Simulation summary

A surface Ta atom (bonded to 10 Ta, and to 2 C and Pt of the adsorbate; 0.1 Å above the adsorbate-free surface's top heavy atom; one of 2 alike) beside reacted Pt(MeCp)Me3 (split into C8H13Pt (on Ta) and CH3 (on Ta)) on bare Ta(110) (coverage 0.81 per nm²) was studied in RPBE ΔSCF on r2SCAN+rVV10 geometries (remark: its lab check passed, but had no case like this; other products may be lower), where its Ta 4f7/2 core-level binding energy relative to EF (calibrated against one experimental peak) equals 22.14 eV and its Ta 4f7/2 core-level shift with respect to the substrate line equals 0.58 eV. A surface Ta atom (bonded to 3 N, and to 2 O of the adsorbate; level with the adsorbate-free surface's top heavy atom; one of 3 alike) beside reacted RuO4 (split into Ru (on Ta) and 4 × O (on Ta)) on bare θ-TaN(0001), ending in Ta (1.12 nm⁻² coverage) was studied in PBEsol ΔSCF on r2SCAN+rVV10 geometries (remark: its lab check passed, but had no case like this; the surface is metastable, as it has a lower form; its calibration, in a metal, may not carry over; other products may be lower), where its Ta 4f7/2 core-level binding energy relative to EF (calibrated against one experimental peak) equals 23.15 eV.